Calculated properties

Task: estimate the vdW-DF2 result for C2 Hf1 N2 Ti5 (space group #5).
Answer: N(E) within ~0.2 eV of E_F 0.864 states/eV per atom

In experiments on ReO3 (Pm-3m), the shear modulus is 110.4 GPa (cubic, 300 K, Hill average from single-crystal elastic constants, ultrasonic pulse), the C11 is 570 GPa (ReO3 type, single crystal, 303 K, free vibration resonance) and the C12 is 7 GPa (ReO3 type, single crystal, 303 K, free vibration resonance).
Task: estimate the DFT-r2SCAN result for cubic rhenium trioxide (space group #221).
Answer: N(E) within ~0.2 eV of E_F 0.218 states/eV per atom, average electron speed at the Fermi level 8.779 10⁵ m/s, G_VRH 131.8 GPa, VRH Young's modulus 338.1 GPa, single-crystal elastic constant C11 650.5 GPa and single-crystal elastic constant C12 63.55 GPa

Q: What does DFT-PBEsol give for B1 N1 S2 Zr4 (space group #164) (remark: doubtful)?
A: The N(E) within ~0.2 eV of E_F is 0.154 states/eV per atom.

Q: What does optB86b-vdW give for AgBSi (space group P63/mmc) (at 7.5 GPa)?
A: The N(E) within ~0.2 eV of E_F is 0.146 states/eV per atom.

Q: What does LDA (VWN) give for Ge1 Hf1 Rh1 (space group #189) (at p = 2 GPa)?
A: The N(E) within ~0.2 eV of E_F is 0.670 states/eV per atom.

Q: What does AM05 give for platinum silicide (space group #198) (lattice fixed to that of CoSi)?
A: The N(E) within ~0.2 eV of E_F is 0.250 states/eV per atom.

Task: estimate the DFT-PBEsol result for Nb1 Sc1 Y2 (space group #25).
Answer: N(E) within ~0.2 eV of E_F 1.226 states/eV per atom and average electron speed at the Fermi level 2.363 10⁵ m/s

Q: What does GFN1-xTB (tight binding) give for Ge7 Si1 (space group #146) (strained +0.75% in shear between [0001] and [11̄00])?
A: The N(E) within ~0.2 eV of E_F is 0.143 states/eV per atom, the strain energy is 0.153 meV per atom and the shearing stress is 0.297 GPa.